Simulation summary

## film of anti-K2NiF4-type Ca4Bi2O(001) on tetragonal Ca4Sb2O(001)
r2SCAN+rVV10 with HSE06 band edges results
VBO (Ca4Bi2O relative to Ca4Sb2O): 0.638 eV
CBO (Ca4Bi2O relative to Ca4Sb2O): 0.197 eV

## film of cubic PbTe(100) on orthorhombic Ta3I7(001)
r2SCAN+rVV10 with HSE06 band edges results
VBO (PbTe relative to Ta3I7): 0.954 eV
CBO (PbTe relative to Ta3I7): 0.0962 eV

## film of tetragonal Sr2TiO4(001) on B1 LiF(100)
r2SCAN+rVV10 with HSE06 band edges results
VBO (Sr2TiO4 relative to LiF): 3.60 eV
CBO (Sr2TiO4 relative to LiF): -4.71 eV

## P63/mmc CuScO2(10-10) on P21/m PbTi3O7(001)
r2SCAN+rVV10 with HSE06 band edges results
VBO (CuScO2 relative to PbTi3O7): 0.873 eV
CBO (CuScO2 relative to PbTi3O7): 1.24 eV